1. FePdS2 (P-6m2), under 16 GPa: HISS computed energy band gap 0.00 eV
2. Ni2B (P63/mmc): MACE-MPA-0 (machine-learned potential) lowest zone-centre optic mode frequency (negative when imaginary) 74.14 cm^-1
3. TaPt3 (Pmmn), cell parameters taken from TaAu3: PBEsol+SOC density of states N(E) averaged over approximately EF ± 0.4 eV 0.628 states/eV per atom
4. Te2As2Se (R-3m): rev-vdW-DF2 (remark: doubtful: the gap is so narrow that the bands may be inverted) electron band mass 0.07 mₑ
5. LaTlS2 (R-3m): HISS computed direct band gap 3.506 eV, hole effective mass mh* harmonically averaged over directions 0.366 mₑ
6. Co2Al2Sn (P-3m1): WC (remark: doubtful: it includes the strain energy of another functional's geometry) formation energy from the elements -0.33 eV per atom
7. Zr2VSSe5 (P3m1): TM density of states N(E) averaged over approximately EF ± 0.2 eV 0.322 states/eV per atom, spin polarisation in the vicinity of the Fermi level 71.61 %, largest single-site spin moment (m_max) 1.347 Bohr magnetons
8. Gd2Ni8AlGe (Immm): HSE06 density of states N(E) averaged over approximately EF ± 0.4 eV 0.394 states/eV per atom, spin polarisation in the vicinity of the Fermi level 6.54 %, largest single-site spin moment (m_max) 7.152 Bohr magnetons
9. Ta4Co7Ag (R-3m): PBEsol density of states N(E) averaged over approximately EF ± 0.4 eV 1.359 states/eV per atom, spin polarisation in the vicinity of the Fermi level -4.08 %, largest single-site spin moment (m_max) 0.221 Bohr magnetons
10. Pt3S2Te2Se2, 2D sheet, both in-plane lattice constants changed by +1%: optB86b-vdW valence band maximum below the vacuum level 5.36 eV
11. InSH (Pm), uniaxial [001] strain of +1%: SCAN+rVV10 electron band mass 0.32 mₑ
12. ordered Si0.375Ge0.625 (R3m), (0001) in-plane biaxial strain of -1.5%: MACE-MPA-0 (machine-learned potential) V/N 21.7 A^3/atom
13. ordered MgSnP0.5As1.5 (Pm): AK13 electron band mass 0.14 mₑ
14. antimony trioxide (P63mc), under 12 GPa: mBEEF strong-absorption edge at α = 10 × 10⁴ cm⁻¹ 2.460 eV, 589 nm reflectivity 28.65 %, n at 589 nm 3.266, extinction coefficient k at 589 nm 0.334, n at 193 nm 2.335, extinction coefficient k at 193 nm 2.059 [experimental value: Sb2O3 (senarmontite) at ambient pressure: refractive index 2.087 (at 589 nm, natural mineral)]
15. Ba3Tb2O5Cl2 (I4/mmm), +2.4% biaxial strain in the (110) plane, other dimensions held: PBEsol mean nearest-neighbour distance 2.500 Å, shortest Tb nearest-neighbour distance 2.149 Å, longest Tb bond length in the first coordination shell 2.245 Å
16. LaGa6Al (P4/mmm): PET-OMat-S (machine-learned potential) bulk modulus K 60 GPa